Computed values

Task: estimate the DFT (r2SCAN) result for a Zn atom (bonded to 5 O; to 4 O without the defect; 2.48 Å from the defect) at interstitial H (charge -1; as a hydroxyl; nearest metals Zn at 2.3 Å, Zn at 2.4 Å, Zn at 2.5 Å, Ga at 2.5 Å and Zn at 2.7 Å) in amorphous oxide of Ga and Zn in the atomic ratio 1:5 (remark: not checked against measurements; a learned potential made the glass; metals trap two of the electrons, and in HSE06 such forms are almost never as stable as charge +1; includes a lasting rearrangement of the glass; without the cell's charged background, about 0.2 eV higher per unit of positive charge; with the core hole its sign may differ).
Answer: ΔEB(Zn 1s, initial state) with respect to the pristine-film Zn average -0.22 eV and initial-state zinc 1s core-electron binding energy minus that of the same atom without the defect -0.39 eV

Task: estimate the rev-vdW-DF2 result for the reaction NiCp(NO)* → Ni(Cp)* + NO* on Al-terminated Ni2Al3(10-11) (remark: this method missed its lab check; it probably has a faster way to split; only an estimate, as no saddle converged; further bonds break past the saddle).
Answer: activation energy from the adsorbed reactant 0.33 eV and Ea,app (from the gas-phase reactant) -2.92 eV

Task: estimate the ωB97M-V/SMD//B3LYP-D4 with 12 explicit outer waters plus a DLPNO-CCSD(T) correction found without them result for the equilibrium [Sb(OH)6]⁻ + C6H6O2 ⇌ [Sb(C6H4O2)(OH)4]⁻ + 2 H2O in aqueous solution (ligand, in any protonation state: catecholate) (remark: not checked against measurements, and ωB97M-V/SMD's mean absolute error on binding constants is 2.5 log units).
Answer: base-10 logarithm of the equilibrium constant at 25 °C 5.8

Q: What does r2SCAN+rVV10 give for the reaction SiH2(NHtBu)2 → SiH2(NHtBu)* + NHtBu* (dissociative adsorption) on bare Si(100) in the buckled-dimer p(2×2) phase (computational cell spanning 1.18 nm^2)?
A: The change in the outward cell dipole on forming the adsorbed products, relative to the surface before the step is 0.48 e Å.

Q: What does CCSD(T)//ωB97X-D3(BJ) give for the metathesis reaction TaH3F2 + SiH4 → TaH4F + SiH3F in the gas phase (remark: not checked against measurements; the saddle lies below the separated products; its basis overbinds saddles with such heavy atoms, so the barrier is probably too low)?
A: The activation enthalpy ΔH‡ at 298 K for the singlet pathway from isolated reactants is 95.9 kJ mol⁻¹.

Task: estimate the PW6B95-D3(BJ)//ωB97X-D3(BJ) result for the gas-phase protolysis W(NH2)2Cl4 + NH3 → W(NH2)3Cl3 + HCl (remark: the same calculation in ωB97M-V missed its lab check on transition metals' reaction enthalpies).
Answer: ΔH_rxn at 298 K 16.6 kJ mol⁻¹

Q: What does r2SCAN+rVV10 give for the etch step *Ga + *OH + HF(g) + NH3(g) → *Ga-F + H2O(g) + NH3(g) (HF turning OH into H2O, with NH3 as the proton's relay) on GaN(10-10), with one OH on each top Ga and one H on each top N (0.99 nm² cell) (remark: the saddle covers only a later part of the step)?
A: The computed HOMO–LUMO gap of the thin slab at the transition state, including surface states is 2.87 eV.

Q: What does RPBE ΔSCF on r2SCAN+rVV10 geometries give for a C atom (bonded to 3 H and Al) of intact adsorbed AlMe on pristine Cu(111) (adsorption density 1.14 nm⁻²) (remark: not checked against measurements; the hole is probably overscreened in this small cell)?
A: The core-level C 1s binding-energy shift (relative to C bonded to 3 H and Al in gaseous AlMe, after adding the adsorbate-free surface's work function) is -0.96 eV.

Task: estimate the r2SCAN molecular dynamics result for one impact of a neutral 25 eV Ne atom on bare monoclinic HfO2(-111) (incident along the normal, on a line that passes 0.80 Å from O 1.2 Å below the top and 1.59 Å from Hf 1.2 Å below the top, slab at 0 K, depths below the host's highest atom, negative above it) (remark: one trajectory, not a mean).
Answer: projectile depth in the 27.1 fs snapshot 0.72 Å, projectile depth in the 35.6 fs snapshot 0.98 Å, projectile depth in the 68 fs snapshot 1.63 Å, projectile depth in the 100.6 fs snapshot 1.76 Å, projectile depth in the 127.2 fs snapshot 2.11 Å and projectile depth in the 211.2 fs snapshot 1.74 Å

Task: estimate the TASK result for a regular Si-Si bond with an added S atom near the SiO2/Si(001) interface (a-SiO2 side of interface 2, d = 0.2 Å) (remark: one site in one model; shallow levels aren't counted; includes a wider rearrangement of the stack).
Answer: charge state of lowest formation energy over the whole Si band gap 0.00 e

Q: What does hybrid DFT (HSE06) give for Pt on the Sn site (Pt_Sn) in rutile SnO2 (charge +1, spin 1/2, about D2h symmetry, nucleus: Pt with 6 O at 1.94 to 2.00 Å, part of the defect and with the most spin) (remark: transition-metal guests' couplings missed their lab check; the orbital term is left out, and may be large)?
A: The ¹⁹⁵Pt dipolar hyperfine constant A_dip (A∥ = A_iso + 2A_dip) is -202 MHz.

Q: What does DFT (r2SCAN) give for a Ga atom (neighbours O at 1.81, 1.83, 1.86 and 1.88 Å; nearest metal Zn at 3.01 Å) in amorphous In-Ga-Zn oxide (In:Ga:Zn = 3:1:1) (defect-free, quenched sample 8) (remark: not checked against measurements; a learned potential made the glass)?
A: The ΔEB(Ga 1s, initial state) with respect to the pristine-film Ga average is -0.38 eV.

Task: estimate the HSE06 on r2SCAN geometries result for a Ga atom (neighbours O at 1.82, 1.88 and 1.91 Å; nearest metal Zn at 2.89 Å; 4.85 Å from the defect) with the most spin in its sphere at an O vacancy (charge +1; the missing O was bonded to 2 Ga and 1 Zn; nearest metals Ga at 1.9 Å, Zn at 2.3 Å, Ga at 2.4 Å, Zn at 3.1 Å and Ga at 3.5 Å) in amorphous In-Ga-Zn-O (In:Ga:Zn = 1:1:2) (remark: not checked against measurements; a learned potential made the glass; this method's Ga and In couplings were 30 to 70% too small in two measured radicals; the isotropic part lacks core polarization; this form is never the stable one in HSE06).
Answer: Ga-69 isotropic HFCC 2037 MHz, ⁶⁹Ga principal HFCC (smallest in magnitude) 1971 MHz, intermediate-magnitude principal value of the ⁶⁹Ga hyperfine tensor 1973 MHz and largest-magnitude ⁶⁹Ga A-tensor principal component 2166 MHz

Task: estimate the PBEsol on HSE06 geometries result for an As dangling bond (backed by two Ga and one In) with added F (charge 0; 0.3 Å into the amorphous Al2O3 from the interface; nearest its centre are As at 1.8 Å, F at 1.8 Å and Ga at 2.3 Å) in a stack of Al2O3 layer on the (110) surface of In0.5Ga0.5As (remark: atoms' shifts narrowly missed their lab check; one small model of the interface; the alloy is an ordered stand-in; the passivant doesn't stay bonded at the defect; the defect has rebonded away from its first site).
Answer: defect-induced initial-state O 1s binding-energy shift for one atom 3.2 Å from the defect center (higher-valued of 2 site types at that distance) -0.50 eV, defect-induced initial-state Al 2p CLS of a single atom at 3.3 Å from the centre of the defect -0.23 eV, defect-induced initial-state O 1s CLS of a single atom at 3.5 Å from the centre of the defect -0.72 eV, defect-induced initial-state O 1s CLS of a single atom at 3.7 Å from the centre of the defect -0.21 eV, defect-induced initial-state As 3d CLS of a single atom at 3.9 Å from the centre of the defect 0.63 eV and defect-induced initial-state In 3d CLS of a single atom at 4.0 Å from the centre of the defect 0.07 eV

Task: estimate the HSE06 on r2SCAN+rVV10 geometries result for monoclinic ZrO2, space group P21/c, with Sr on 3.12% and Ta on 6.25% of cation sites (stress-free, Zr29Ta2SrO64 SQS supercell, one configuration) (remark: not checked against measurements).
Answer: E_HOMO − E_HOMO(polar Pca2_1 phase), anion-aligned -0.03 eV and CBM relative to the polar Pca21 phase's CBM, anion-aligned -0.11 eV

Task: estimate the HSE06 on r2SCAN geometries result for a Zn atom (bonded to 4 O; 3.62 Å from the defect) at interstitial H (charge -1; as a hydroxyl; nearest metals Zn at 2.6 Å, Zn at 2.7 Å, Zn at 2.9 Å, Ga at 3.0 Å and In at 3.2 Å) in amorphous In-Ga-Zn-O (In:Ga:Zn = 1:3:6) (remark: such values missed their lab check; a learned potential made the glass; it may ionize in a larger cell; metals trap two of the electrons, and in HSE06 such forms are almost never as stable as charge +1).
Answer: ⁶⁷Zn quadrupole coupling constant (C_Q) 11.1 MHz

Q: What does LAK ΔSCF on r2SCAN geometries give for a Zn atom (neighbours O at 1.91, 1.97, 2.00 and 2.13 Å; nearest metal Zn at 2.86 Å; 3.69 Å from the defect) at an O vacancy (charge +2; the missing O was bonded to 1 Ga and 3 Zn; nearest metals Zn at 2.3 Å, Zn at 2.8 Å, Zn at 3.3 Å, Zn at 3.3 Å and Zn at 3.6 Å) in amorphous Ga-Zn oxide (Ga:Zn = 1:2) (remark: not checked against measurements; a learned potential made the glass; includes a lasting rearrangement of the glass; without the cell's charged background, about 0.2 eV higher per unit of positive charge)?
A: The XPS chemical shift ΔEb of the Zn 2p level relative to its mean in the defect-free film is -0.47 eV.

Q: What does LAK on r2SCAN geometries give for a Zn atom (neighbours O at 1.91, 1.97, 2.00 and 2.07 Å; nearest metal Zn at 2.92 Å; 2.37 Å from the defect) at interstitial H (charge +1; as a hydroxyl; nearest metals Zn at 2.4 Å, Zn at 2.4 Å, In at 2.5 Å, In at 2.6 Å and Ga at 2.7 Å) in amorphous In-Ga-Zn-O (In:Ga:Zn = 2:1:2) (remark: such values missed their lab check; a learned potential made the glass)?
A: The ⁶⁷Zn quadrupole coupling constant (C_Q) is 24.2 MHz and the electric-field-gradient (EFG) asymmetry η is 0.40.

Q: What does r2SCAN on r2SCAN+rVV10 geometries give for the reaction As-As + H2 → As-H + H-As of one molecule with one As-As bond in a-As2Se3 (at one 2.51 Å bond picked for a low transition state and as typical, with the attacked As bonded to 1 Se and 2 As, and the leaving As to 2 Se and 1 As at angles of 89° and 107° to the bond) (remark: the same calculation in r2SCAN+rVV10 missed its lab check on reaction energies; a learned potential made the glass)?
A: The product-state energy with the free molecule plus empty glass as the zero of energy (negative = more stable) is 0.71 eV.

Task: estimate the PBEsol ΔSCF on HSE06 geometries result for an O atom (bonded to 2 Al at 1.79 to 1.81 Å and 1 Zn at 1.92 Å; bonded to the added Zn; 5.2 Å into the amorphous Al2O3 from the interface) at Zn on Al's site (charge -1; 5.2 Å into the amorphous Al2O3 from the interface) in a stack of non-crystalline Al2O3 layer over a non-crystalline InGaZn4O7 underlayer (remark: atoms' shifts narrowly missed their lab check; one small model of the interface).
Answer: O 1s core-level shift relative to the same atom in the defect-free structure -1.04 eV, initial-state O 1s binding energy shift relative to the same atom in the defect-free structure -0.86 eV and final-state component of the O 1s CLS vs. the same atom in the defect-free cell -0.18 eV

Q: What does r2SCAN+rVV10 give for the etch step *In + *OH + HF(g) → *In-F + H2O(g) (HF turning OH into H2O; once the site has reacted with 1 HF) on bare bixbyite In2O3(111) (1.78 nm² cell)?
A: The ΔE_ZPE, adsorbed reactant to TS is -0.01 eV, the ZPE(TS) − ZPE(separated reactants) is 0.04 eV, the ΔE_ZPE of adsorption into the pre-reaction state is 0.06 eV and the ZPE(separated products) − ZPE(separated reactants) is 0.01 eV.

Q: What does DFT (r2SCAN) give for an O atom (bonded to 2 Ga and 1 Zn; 3.56 Å from the defect) at an O vacancy (charge 0; the missing O was bonded to 3 Ga; nearest metals Ga at 1.6 Å, Ga at 1.7 Å, Ga at 2.1 Å, Zn at 2.8 Å and Ga at 3.0 Å) in amorphous oxide of Ga and Zn in the atomic ratio 5:1 (remark: such values missed their lab check; a learned potential made the glass)?
A: The ¹⁷O quadrupole coupling C_Q (eQV_zz/h) is 5.74 MHz and the electric-field-gradient (EFG) asymmetry η is 0.04.

Task: estimate the r2SCAN on r2SCAN+rVV10 geometries result for a surface O atom (bonded to H and Al, and to Zr of the adsorbate; 0.2 Å above the adsorbate-free surface's top heavy atom) beside reacted Zr(NMe2)4 (turned into C8H25N4Zr (with H from the slab, on O)) on amorphous Al2O3 bearing 7.2 OH groups per square nanometer (adsorption density 0.45 nm⁻²) (remark: one small patch, and a learned potential made the glass; the surface is metastable, as it has a lower form; other products may be lower).
Answer: atoms-in-molecules (AIM) charge on O in the ground state -1.44 e and atoms-in-molecules (AIM) charge on O with the core vacancy present and its charge counted -0.89 e

Q: What does LC-ωPBE-D3(BJ)/SMD//B3LYP-D4 give for Ti-N bond rupture in aqueous solution for the cluster TiF3-NH2 (model of the oxidized Ti nitride surface) attacked by HO2⁻ with its O-O bond left intact (3 additional explicit H₂O, etchant at 1 mol L⁻¹, path starting with binding of the new group at the metal center) (remark: this method missed its lab check; includes the metal's uptake of water; the metal may hold too few waters)?
A: The Gibbs free energy of the reactant complex relative to the separated reactants at 25 °C is -147.1 kJ mol⁻¹, the ΔG of TS1 for Ti-O bond formation at 25 °C with respect to the separate reactants is -113.8 kJ mol⁻¹, the ΔG of the intermediate vs. separated reactants (bond intact, new ligand other than H2O on the metal, 25 °C) is -145.2 kJ mol⁻¹, the ΔG_TS2 relative to the free reactants (Ti-N breaking, T = 25 °C) is -107.3 kJ mol⁻¹ and the product-complex free energy at 25 °C, referenced to the free reactants is -165.5 kJ mol⁻¹.